Formula & Space group & Case & Theory & Remark & Result & observed \\
\hline
Hf$_{2}$Al$_{5}$Sc$_{14}$N$_{12}$ & Pmma, No. 51 & - & DFT (r2SCAN) & - & formation energy -1.7 eV/atom & - \\
BaSn(PO4)2 & C2/m & - & DFT (r2SCAN) & - & shear modulus 42 GPa; Young's modulus 104 GPa & - \\
AlIn$_{2}$I$_{5}$ & C2/m, No. 12 & - & DFT (r2SCAN) & - & formation energy -0.7 eV/atom & - \\
SnPbP$_{4}$N$_{8}$ & Cm, No. 8 & (010) face & r2SCAN+rVV10 & - & surface energy 1.6 J/m2 & - \\
ReMo$_{2}$Ti$_{2}$ScCu$_{12}$Cs$_{6}$Te$_{8}$Se$_{12}$S$_{4}$ & Pm, No. 6 & - & DFT (r2SCAN) & - & density 4.97 g/cm³; energy above competing phases 85 meV/atom; cohesive energy 3.72 eV/atom & - \\
InAu$_{3}$Pd$_{6}$ & R-3m, No. 166 & (0001) face & BEEF-vdW, on RPBE's structures & - & adsorption energy of O by BEEF-vdW 1.39 eV; adsorption energy of OH by BEEF-vdW 0.76 eV; adsorption energy of O less that of OH by BEEF-vdW 0.63 eV & - \\
As2Se3 & C2/m & - & r2SCAN+rVV10 & - & shear modulus 20 GPa; Young's modulus 49 GPa & As2Se3 (amorphous): shear modulus 8 GPa, Young's modulus 18.5 GPa \\
Zn$_{2}$Pt$_{6}$Ni & Amm2, No. 38 & - & DFT (r2SCAN) & the magnetic order is undecided & largest atomic moment 1.08 μB; magnetisation 0.00 T; size of the spin polarisation at Fermi level 0.00 %; lead of parallel spins over the best other order -1 meV per magnetic atom & - \\
Sr4HfV3O12 & Pnnm & - & r2SCAN+U & - & largest atomic moment 0.81 μB; magnetisation 0.14 T; lead of parallel spins over the best other order 3 meV per magnetic atom & - \\
W3TeS5 & Cmc21 & (110) surface & r2SCAN+rVV10 & - & surface energy 1.6 J/m2 & - \\
Mo$_{2}$Li$_{2}$Se$_{3}$ & P-1, No. 2 & (010) face & DFT (r2SCAN) & - & surface energy 0.3 J/m2 & - \\
Li24CuZn7P4 & P3m1 & - & DFT-PBEsol & - & formation energy -0.4 eV/atom & - \\